crystal  case  functional  remark  result
amorphous InZnO_x (In/Zn = 2/1)  O atom (bonded to 4 In at 2.13 to 2.41 Å) (the higher in coupling of 2 such), pristine, quenched model 7  HSE06 on r2SCAN geometries  such values missed their lab check; a learned potential made the glass  electric quadrupole coupling constant C_Q of the O-17 nucleus 1.99 MHz
amorphous InGaZnO4 of low density (5.24 g/cm³)  O atom (bonded to 1 In and 2 Ga; 3.00 Å from the defect) at an O vacancy holding one H (charge -1; as H on metal; the missing O was bonded to 1 In, 1 Ga and 1 Zn; nearest metals Ga at 1.5 Å, Zn at 1.7 Å, In at 2.3 Å, Zn at 3.0 Å and Zn at 3.3 Å)  HSE06 on r2SCAN geometries  such values missed their lab check; a learned potential made the glass; it may ionize in a larger cell; metals trap two of the electrons, and in HSE06 such forms are almost never as stable as charge +1  electric quadrupole coupling constant C_Q of the O-17 nucleus 5.27 MHz
amorphous multicomponent oxide with In, Ga and Zn cations in a mole ratio of 3:1:1  O atom (bonded to 3 In and 1 Zn; 3.02 Å from the defect) at an O vacancy (charge 0; the missing O was bonded to 3 In and 1 Zn; nearest metals In at 2.0 Å, In at 2.1 Å, Zn at 2.5 Å, In at 2.7 Å and Zn at 2.9 Å)  DFT (r2SCAN)  such values missed their lab check; a learned potential made the glass; it may ionize in a larger cell  electric quadrupole coupling constant C_Q of the O-17 nucleus 2.65 MHz; electric-field-gradient (EFG) asymmetry η 0.34
amorphous In-Ga-Zn oxide (In:Ga:Zn = 3:2:1)  O atom (bonded to 2 Ga and 1 Zn; 3.90 Å from the defect) at an O vacancy (charge 0; the missing O was bonded to 3 In; nearest metals In at 1.7 Å, In at 2.0 Å, In at 2.3 Å, Ga at 3.0 Å and Ga at 3.5 Å)  LAK on r2SCAN geometries  such values missed their lab check; a learned potential made the glass  electric quadrupole coupling constant C_Q of the O-17 nucleus 4.60 MHz
amorphous GaZnO_x (Ga/Zn = 2/1)  O atom (bonded to 3 Ga; 3.32 Å from the defect) at an O vacancy (charge 0; the missing O was bonded to 2 Ga and 2 Zn; nearest metals Zn at 1.6 Å, Zn at 1.6 Å, Ga at 1.9 Å, Ga at 2.5 Å and Ga at 3.5 Å)  DFT (r2SCAN)  such values missed their lab check; a learned potential made the glass  electric quadrupole coupling constant C_Q of the O-17 nucleus 4.22 MHz; electric-field-gradient (EFG) asymmetry η 0.64
amorphous multicomponent oxide with In, Ga and Zn cations in a mole ratio of 1:4:1  O atom (bonded to 2 Ga and 2 Zn; 2.82 Å from the defect) at an O vacancy (charge 0; the missing O was bonded to 2 Ga and 1 Zn; nearest metals Ga at 1.5 Å, Ga at 1.6 Å, Zn at 2.2 Å, Zn at 3.6 Å and Zn at 3.6 Å)  LAK on r2SCAN geometries  such values missed their lab check; a learned potential made the glass  electric quadrupole coupling constant C_Q of the O-17 nucleus 3.10 MHz
amorphous multicomponent oxide with In, Ga and Zn cations in a mole ratio of 2:3:1  O atom (bonded to 1 In and 2 Ga; 3.92 Å from the defect) (the higher in coupling of 2 such) at interstitial H (charge -1; as a hydroxyl; nearest metals Zn at 2.3 Å, Ga at 2.5 Å, In at 2.7 Å, In at 3.0 Å and Ga at 3.1 Å)  DFT (r2SCAN)  such values missed their lab check; a learned potential made the glass; it may ionize in a larger cell; metals trap two of the electrons, and in HSE06 such forms are almost never as stable as charge +1; includes a lasting rearrangement of the glass  electric quadrupole coupling constant C_Q of the O-17 nucleus 4.17 MHz; electric-field-gradient (EFG) asymmetry η 0.85
amorphous GaZnO_x (Ga/Zn = 1/1)  O atom (bonded to 2 Ga and 1 Zn; 3.26 Å from the defect) at an O vacancy holding two H (charge +2; as one H on metal and a hydroxyl; the missing O was bonded to 2 Ga and 1 Zn; nearest metals Ga at 1.8 Å, Zn at 2.2 Å, Ga at 2.9 Å, Zn at 3.1 Å and Ga at 3.2 Å)  HSE06 on r2SCAN geometries  such values missed their lab check; a learned potential made the glass  electric quadrupole coupling constant C_Q of the O-17 nucleus 5.11 MHz
amorphous GaZnO_x (Ga/Zn = 5/1)  O atom (bonded to 2 Ga and 2 Zn; to 2 Ga and 1 Zn without the defect; 3.51 Å from the defect) at an O vacancy holding one H (charge +1; as H on metal; the missing O was bonded to 3 Ga; nearest metals Ga at 1.8 Å, Ga at 1.8 Å, Ga at 2.0 Å, Zn at 2.9 Å and Ga at 3.0 Å)  DFT (r2SCAN)  such values missed their lab check; a learned potential made the glass  electric quadrupole coupling constant C_Q of the O-17 nucleus 4.03 MHz; electric-field-gradient (EFG) asymmetry η 0.57
amorphous InGaO_x (In/Ga = 2/1)  O atom (neighbours Ga at 1.91 Å (which has 5 O), In at 2.00 Å (5 O), In at 2.11 Å (6 O); 2.51 Å from the defect) at interstitial H (charge -1; as H on metal; nearest metals In at 1.8 Å, In at 1.9 Å, In at 2.9 Å, In at 3.0 Å and Ga at 3.7 Å)  DFT (r2SCAN)  such values missed their lab check; a learned potential made the glass; usually not the lowest form at this charge; the sign means little, as η is near 1  electric quadrupole coupling constant C_Q of the O-17 nucleus -4.55 MHz; electric-field-gradient (EFG) asymmetry η 0.99
amorphous InGaO_x (In/Ga = 1/5)  O atom (bonded to 2 In and 2 Ga at 1.83 to 2.27 Å), pristine, quenched model 5  HSE06 on r2SCAN geometries  such values missed their lab check; a learned potential made the glass  electric quadrupole coupling constant C_Q of the O-17 nucleus -2.98 MHz
amorphous InZnO_x (In/Zn = 1/1)  O atom (bonded to 4 In at 2.11 to 2.27 Å) (the lower in coupling of 2 such), pristine, quenched model 6  DFT (r2SCAN)  such values missed their lab check; a learned potential made the glass  electric quadrupole coupling constant C_Q of the O-17 nucleus -2.13 MHz; electric-field-gradient (EFG) asymmetry η 0.40
amorphous multicomponent oxide with In, Ga and Zn cations in a mole ratio of 2:1:3  O atom (neighbours Ga at 1.89 Å (which has 5 O), In at 2.15 Å (5 O), In at 2.16 Å (6 O); 2.78 Å from the defect) at interstitial H (charge -1; as H on metal; nearest metals Zn at 1.9 Å, In at 1.9 Å, Zn at 2.1 Å, Zn at 2.2 Å and In at 3.4 Å)  DFT (r2SCAN)  such values missed their lab check; a learned potential made the glass; usually not the lowest form at this charge; includes a lasting rearrangement of the glass  electric quadrupole coupling constant C_Q of the O-17 nucleus -3.66 MHz; electric-field-gradient (EFG) asymmetry η 0.38
amorphous multicomponent oxide with In, Ga and Zn cations in a mole ratio of 4:1:1  O atom (bonded to 1 In, 1 Ga and 1 Zn; to 1 In, 1 Ga and 2 Zn without the defect; 3.91 Å from the defect) at interstitial H (charge +1; as a hydroxyl; nearest metals Ga at 2.3 Å, Ga at 2.6 Å, In at 2.7 Å, Zn at 3.2 Å and In at 3.2 Å)  HSE06 on r2SCAN geometries  such values missed their lab check; a learned potential made the glass  electric quadrupole coupling constant C_Q of the O-17 nucleus -3.11 MHz
amorphous GaZnO_x (Ga/Zn = 1/2)  O atom (bonded to 2 Ga and 2 Zn at 1.89 to 2.20 Å), pristine, quenched model 5  DFT (r2SCAN)  such values missed their lab check; a learned potential made the glass  electric quadrupole coupling constant C_Q of the O-17 nucleus 2.03 MHz; electric-field-gradient (EFG) asymmetry η 0.87
amorphous multicomponent oxide with In, Ga and Zn cations in a mole ratio of 10:1:1  O atom (bonded to 4 In; 3.92 Å from the defect) at interstitial H (charge -1; as H on metal; nearest metals In at 1.9 Å, In at 2.0 Å, Zn at 2.5 Å, In at 3.0 Å and In at 3.6 Å)  HSE06 on r2SCAN geometries  such values missed their lab check; a learned potential made the glass; usually not the lowest form at this charge  electric quadrupole coupling constant C_Q of the O-17 nucleus 2.90 MHz
amorphous InZnO_x (In/Zn = 1/2)  O atom (bonded to 2 In and 2 Zn; to 1 In and 3 Zn without the defect; 2.48 Å from the defect) at an O vacancy (charge 0; the missing O was bonded to 1 In and 3 Zn; nearest metals Zn at 1.7 Å, Zn at 1.8 Å, In at 2.2 Å, Zn at 2.7 Å and In at 3.0 Å)  DFT (r2SCAN)  such values missed their lab check; a learned potential made the glass; it may ionize in a larger cell; includes a lasting rearrangement of the glass  electric quadrupole coupling constant C_Q of the O-17 nucleus -1.10 MHz; electric-field-gradient (EFG) asymmetry η 0.24
amorphous InGaO_x (In/Ga = 3/1)  O atom (bonded to 3 In; 2.05 Å from the defect) at an O vacancy holding two H (charge +2; as one H on metal and a hydroxyl; the missing O was bonded to 2 In and 2 Ga; nearest metals Ga at 1.8 Å, In at 2.4 Å, Ga at 2.4 Å, In at 2.4 Å and Ga at 3.4 Å)  HSE06 on r2SCAN geometries  such values missed their lab check; a learned potential made the glass  electric quadrupole coupling constant C_Q of the O-17 nucleus 3.04 MHz